Formula & Symmetry & System & Method & Result \\
\hline
Li2In3Sn3 & Imm2 & - & r²SCAN & spin polarisation of the current, negative for the minority spin 0.00 %; lowest plasma frequency of any direction 3.92 eV; highest plasma frequency of any direction 4.10 eV; resistivity times mean free path 26.0 10⁻¹⁶ Ω m²; resistivity times mean free path, along the best axis 24.6 10⁻¹⁶ Ω m²; resistivity times mean free path, along the worst axis 28.2 10⁻¹⁶ Ω m² \\
Li13I17 & C2 & - & HSE & computed least direct gap 2.33 eV \\
LiAlSi7As2 & C2/m & - & r²SCAN & net magnetic moment 0.0 μB/atom \\
Cs3Cu5O4 & C2/m & - & r2SCAN+U & energy above competing phases 50 meV/atom \\
GeSiC2 & Pmc21 & - & r²SCAN & bulk modulus 209 GPa \\
Ba$_{2}$Sr$_{4}$Ge$_{3}$N$_{4}$ & #68 & temperature: 300 & Boltzmann equation in r2SCAN & mean width of the phonons, as a share of their frequency, at 300 K by the Boltzmann equation in r2SCAN 3.63 %; share of the lattice thermal conductivity that is tunnelling between modes at 300 K by the Boltzmann equation in r2SCAN 13.00 % \\
ZnGaAl2 & P4/mmm & (112) surface & r2SCAN+rVV10 & surface energy 1.0 J/m2 \\
Pd$_{2}$Ga$_{2}$O$_{7}$ & #10 & - & HSE & lattice thermal conductivity along a at 300 K by the Boltzmann equation in HSE06 4.83 W/(m K); lattice thermal conductivity along b at 300 K by the Boltzmann equation in HSE06 17.06 W/(m K); lattice thermal conductivity along c at 300 K by the Boltzmann equation in HSE06 6.27 W/(m K); free path beyond which half of the heat is carried at 300 K by the Boltzmann equation in HSE06 46.1 nm; mean lattice thermal conductivity with one isotope of each element at 300 K by the Boltzmann equation in HSE06 9.45 W/(m K); share of the heat-carrying phonons' scattering that is by four-phonon collisions at 300 K by the Boltzmann equation in HSE06 9.4 % \\
ordered Mg$_{0.25}$Cd$_{0.75}$SiP$_{2}$ & #81 & - & HSEsol & formation energy -0.3 eV/atom \\
ordered BeTe$_{0.5}$Se$_{0.5}$ & #33 & - & r2SCAN+rVV10 & volume 20 Å³/atom \\
Cd4BeTe5 & I-4 & (100) surface & r2SCAN+rVV10 & surface energy 0.5 J/m2 \\
La$_{2}$TeBr$_{2}$ & #166 & - & r2SCAN+rVV10 & width of the clear window above the lowest plasmon 0.00 eV; width of the hyperbolic range of photon energy 0.88 eV; chroma C* 30; lightness L* 62; redness a* -6; yellowness b* 29 \\